Calculated properties

1. (100) PrMn₂Ge₂ surface in I4/mmm, thickness t = 3.9 Å: r2SCAN meta-GGA (remark: doubtful) E_vac − E_F 3.9 eV
2. (112̄0) Y₂CuAs₂ surface in P6₃/mmc, thickness t = 4.1 Å: DFT (PBEsol) E_vac − E_F 3.7 eV
3. (010) PrAsTe surface in Pnma, thickness t = 4.1 Å: DFT (PBEsol) E_vac − E_F 4.7 eV
4. (101) Zr₂Sn surface in I4/mmm, thickness t = 13.8 Å: DFT (PBEsol) E_vac − E_F 3.2 eV
5. (001) YNi₄As₂ surface in P4₂/mnm, thickness t = 9.3 Å: r2SCAN meta-GGA E_vac − E_F 4.2 eV
6. (0001) D024 ZrPt₃ surface in P6₃/mmc, thickness t = 6.9 Å: SG4 E_vac − E_F 4.9 eV
7. Hf3RuZn2 in P4/mmm, (110) surface, 4.6 Å film: r2SCAN meta-GGA E_vac − E_F 4.2 eV
8. (101̄0) PdRhSe₃ surface in R3̄, thickness t = 5.5 Å: DFT (PBEsol) E_vac − E_F 5.2 eV
9. ScSbSe, (110) film, about 11 Å thick (on the ordered crystal's own axes), with In for the outermost Sc: DFT-LDA E_vac − E_F 4.0 eV
10. (100) BaMg₂PtAu surface in I4mm, thickness t = 6.6 Å: vdW-DF3-opt1 (remark: doubtful) E_vac − E_F 3.5 eV
11. Mg5In in Amm2, (100) surface, 4.8 Å film: r2SCAN meta-GGA E_vac − E_F 3.8 eV
12. LaPdAuAg in R3m, (11-20) surface, 6.9 Å film: HSE06 hybrid DFT E_vac − E_F 3.7 eV